[HSE03] AlGaIn₂S₆ (C2/c): mean electron effective mass = 0.28 electron masses
[r²SCAN] A15 V₃As: volume = 13 Å³ per atom
[r²SCAN+rVV10] NiFe₃ (R3̄m), (0001) face, film thickness 4.8 Å: density of states within about 0.2 eV of the Fermi level = 0.771 states/eV per atom, spin polarisation near the Fermi level = -65.64 %, largest spin moment on one atom = 3.134 μB
[r²SCAN] BiSnCu₂Au₂ (I4mm), (100) face, film thickness 4.2 Å: mean distance to the nearest neighbour = 2.556 Å, distance between the film's outermost nuclei = 5.483 Å, shortest distance between two atoms = 2.459 Å
[HISS] Ca2ScOsO6 (P21/c), (010) surface, 8.4 Å film (remark: not the ground state): largest spin moment on one atom = 1.756 μB
[HSE12] CoFe₃V₄Ta₄ (P4/nbm) (remark: doubtful: the cell isn't fully relaxed): theoretical band gap = 0.0 eV
[vdW-DF-cx] MnMg₂Cl₆, sulfur dopant on a chlorine site (S(Cl)) (next to 1 Mg and 2 Mn) in a sheet, 1/18 substitution: net spin moment of the cell = 14 μB, largest spin moment on one atom = 4.485 μB
[PET-OMat-S (machine-learned potential)] ordered RbCl₀.₈I₀.₂ (C2/m): volume = 40 Å³ per atom
[GGA-PBEsol] SnNi₂Y₂ (P4/mbm), (100) face, film thickness 7.3 Å: density of states within about 0.2 eV of the Fermi level = 0.743 states/eV per atom
[HSE] Al₃AgMn₂ (P4/mmm): density of states within about 0.4 eV of the Fermi level = 0.284 states/eV per atom, spin polarisation near the Fermi level = -23.36 %, largest spin moment on one atom = 3.567 μB
[GGA-PBEsol] Al₂Te₃ (R3̄): elastic constant C44 = 18.89 GPa, Poisson's ratio (Hill average) = 0.255, longitudinal speed of sound in a polycrystal = 3.629 km/s, transverse speed of sound in a polycrystal = 2.082 km/s, elastic Debye temperature = 230.8 K
[HSE] Au5Ag6Sn (Immm): density of states within about 0.4 eV of the Fermi level = 0.243 states/eV per atom
[GGA-PBEsol] PdBi₂ (Fm3̄m): density of states within about 0.4 eV of the Fermi level = 0.379 states/eV per atom
[r²SCAN+rVV10+SOC] SnZr₂S₆ (P3̄m1), neutral tin self-interstitial (Snᵢ), 36-atom cell, chemical potentials of the pure elements: formation energy = 1.1 eV
[GGA-PBEsol] TiNbCo6 (P-6m2), Sn substituting for Nb, 1 in 6: substitution energy = 1.5 eV
[DFT-LDA] Fe₅Ge₃ (Im3̄m): net magnetic moment = 0.5 μB per atom [experimental value: Fe5Ge3 (B8_2, P63/mmc): saturation moment per atom 1 μB (0 K)]